Calculated properties

Calculations on a Ga atom (bonded to 4 O; 3.87 Å from the defect) at interstitial H (charge +1; as a hydroxyl; nearest metals Zn at 2.3 Å, Zn at 2.4 Å, Zn at 2.5 Å, In at 2.5 Å and In at 2.7 Å) in InGaZnO₄ (amorphous) with r2SCAN meta-GGA (remark: such values missed their lab check; a learned potential made the glass) yield a gallium-71 quadrupolar coupling C_Q of 20.0 MHz and an EFG tensor asymmetry of 0.35.